First-principles data

According to r2SCAN, TiNbCu3Al (space group Amm2) (with the lattice vectors of TiNbRu3Al) has a DOS within ~0.2 eV of E_F of 0.801 states/eV per atom, a ħω_p (directional average) of 2.392 eV and a direction-averaged ρλ of 22.11 10⁻¹⁶ Ω m².